Computed values

compound	space group	case	method	remark	result
Ge3Si3C2	Pmm2	-	r²SCAN	-	a-axis length 3.522 Å; lattice parameter b 3.561 Å; cell parameter along the c axis 10.10 Å; mass per unit volume 4.274 g/cm³; nearest-neighbor distance averaged over all atoms 2.136 Å
CaMnF6	#148	(0001) biaxial strain, ε = +0.5%	r2SCAN+rVV10	doubtful: it relaxed to a cell whose proportions differ from the given one's by over 8%	atomic volume 13.2 Å^3/atom
Zr3C	#167	-	MACE-MPA-0 (machine-learned potential)	-	elastic stiffness coefficient c44 43.83 GPa; ν_H 0.344; longitudinal sound velocity v_l (polycrystalline) 5.336 km s⁻¹; transverse elastic wave velocity in the polycrystal 2.602 km s⁻¹; Debye temperature derived from elastic moduli 326.9 K
NbAl	#12	-	r²SCAN	-	electronic DOS in a window of about ±0.4 eV centered on the Fermi energy 0.451 states/eV per atom; highest Gamma-point phonon wavenumber of the calculated cell 330.1 cm^-1